Q: What does r²SCAN give for substitutional P on the F site (P_F) in cubic calcium fluoride [Fm3̄m]?
A: The Δr(P) from the lattice site, q = +1 is 2.46 Å.